We ran DFT (PBE) on Hf3N5Zr2 [C2/m, No. 12] (uniaxial strain ∥ [100]: -3%) and found that its volume is 11.7 Å³ per atom. When WMoN2 [P3m1] (at 2 GPa) is calculated with DFT (PBEsol), the volume is 9.9 Å³ per atom. We ran DFT (PBEsol) on Sc4Al3N7 [R-3m] (-1% biaxial strain in the (0001) plane) and found that its calculated smallest direct gap is 1.368 eV. We ran PET-OMat-S (machine-learned potential) on AlAsCo2Y2 [P4mm, No. 99] and found that its lowest optical phonon at the zone centre (negative if imaginary) is 115.7 cm⁻¹. When ClGa2P [R-3m, No. 166] is calculated with PET-OMAD-S (machine-learned potential), the lowest optical phonon at the zone centre (negative if imaginary) is 55.50 cm⁻¹. When FeSi-type CoGe is calculated with DFT-LDA, the lowest optical phonon at the zone centre (negative if imaginary) is 143.1 cm⁻¹. We ran DFT (PBE) on Cd2O4Ti [Pbam, No. 55] and found that its energy of formation is -1.85 eV per atom. When C6Si5Ta [P3m1, No. 156] is calculated with RPBE, the density of states within about 0.4 eV of the Fermi level is 0.179 states/eV per atom.